{"compound": "Ag2Cl4Zn", "space_group": "I-42m", "method": "DFT-r2SCAN", "c13 [GPa]": 13.09, "c33 [GPa]": 15.39, "c44 [GPa]": 4.07, "νH": 0.431, "polycrystalline longitudinal elastic wave velocity vl [km s⁻¹]": 2.012, "speed of sound (shear waves, polycrystal) [km s⁻¹]": 0.699}
{"compound": "C5NbTiW3", "space_group": "P3m1", "method": "DFT-PBEsol", "c13 [GPa]": 158.4, "c33 [GPa]": 826.6, "c44 [GPa]": 68.75, "maximum local spin moment [μB]": 0.165, "νH": 0.319, "polycrystalline longitudinal elastic wave velocity vl [km s⁻¹]": 6.643}
{"compound": "As2Ca2Sr", "space_group": "P-3m1", "method": "DFT (LDA)", "c13 [GPa]": 32.16, "c33 [GPa]": 46.21, "c44 [GPa]": 34.53, "νH": 0.274, "polycrystalline longitudinal elastic wave velocity vl [km s⁻¹]": 4.461, "speed of sound (shear waves, polycrystal) [km s⁻¹]": 2.489}
{"compound": "Ti2GeN", "space_group": "R-3m", "method": "HISS", "c13 [GPa]": 113.2, "c33 [GPa]": 353.0, "c44 [GPa]": 22.51, "νH": 0.390, "polycrystalline longitudinal elastic wave velocity vl [km s⁻¹]": 6.464, "speed of sound (shear waves, polycrystal) [km s⁻¹]": 2.743}
{"compound": "ZnInPS", "space_group": "R3m", "method": "DFT-PBEsol", "c13 [GPa]": 40.53, "c33 [GPa]": 127.5, "c44 [GPa]": 27.00, "νH": 0.302, "polycrystalline longitudinal elastic wave velocity vl [km s⁻¹]": 4.949, "speed of sound (shear waves, polycrystal) [km s⁻¹]": 2.636}
{"compound": "Au3S3TaTe", "space_group": "R3m", "method": "DFT-PBEsol", "c13 [GPa]": 27.42, "c33 [GPa]": 48.59, "c44 [GPa]": 23.86, "νH": 0.276, "polycrystalline longitudinal elastic wave velocity vl [km s⁻¹]": 2.858, "speed of sound (shear waves, polycrystal) [km s⁻¹]": 1.590}
{"compound": "Ba2BiLi2Sb", "space_group": "P-6m2", "method": "DFT-PBEsol", "c13 [GPa]": 20.08, "c33 [GPa]": 42.51, "c44 [GPa]": 26.90, "νH": 0.195, "polycrystalline longitudinal elastic wave velocity vl [km s⁻¹]": 3.417, "speed of sound (shear waves, polycrystal) [km s⁻¹]": 2.103}
{"compound": "Cs2I4Te", "space_group": "I4/mmm", "method": "HISS", "c13 [GPa]": 4.16, "c33 [GPa]": 11.24, "c44 [GPa]": 4.05, "νH": 0.248, "polycrystalline longitudinal elastic wave velocity vl [km s⁻¹]": 1.730, "speed of sound (shear waves, polycrystal) [km s⁻¹]": 1.001}
{"compound": "BeZn2S2Se", "space_group": "I-4m2", "method": "SOGGA", "c13 [GPa]": 64.85, "c33 [GPa]": 115.9, "c44 [GPa]": 48.36, "νH": 0.299, "polycrystalline longitudinal elastic wave velocity vl [km s⁻¹]": 5.527, "speed of sound (shear waves, polycrystal) [km s⁻¹]": 2.960}
{"compound": "AgCuHfPt", "space_group": "I-4m2", "method": "DFT-PBEsol", "c13 [GPa]": 157.1, "c33 [GPa]": 250.9, "c44 [GPa]": 79.08, "orientationally averaged unscreened plasma frequency [eV]": 3.258, "ωp (basal plane) [eV]": 3.660, "unscreened plasma frequency along c [eV]": 2.249}
{"compound": "Al2In2PSb3", "space_group": "P-4m2", "method": "DFT-r2SCAN", "c13 [GPa]": 41.25, "c33 [GPa]": 82.35, "c44 [GPa]": 38.21, "νH": 0.270, "hardness (Vickers, empirical estimate) [GPa]": 4.527, "polycrystalline longitudinal elastic wave velocity vl [km s⁻¹]": 4.484}
{"compound": "LiSTl", "space_group": "P3m1", "method": "DFT-PBEsol", "c13 [GPa]": 11.59, "c33 [GPa]": 16.45, "c44 [GPa]": 5.10, "νH": 0.313, "polycrystalline longitudinal elastic wave velocity vl [km s⁻¹]": 2.180, "speed of sound (shear waves, polycrystal) [km s⁻¹]": 1.138}